According to r2SCAN with semicore states, an O atom (bonded to 1 In and 2 Ga at 1.87 to 2.07 Å) in a-InGaZnO4 (low density, 5.53 g/cc) (pristine structure from quench run 5) (remark: such values missed their lab check; a learned potential made the glass) has a ¹⁷O C_Q of 5.28 MHz.